CaCu3Cr4O12 (Im-3) was studied in r2SCAN+U, where its G equals 117 GPa, its Young's modulus E equals 299 GPa, its transverse contraction ratio equals 0.28, its crystal density equals 5.52 g cm⁻³, its hydrostatic bulk modulus equals 224 GPa and its universal elastic anisotropy index equals 0.02.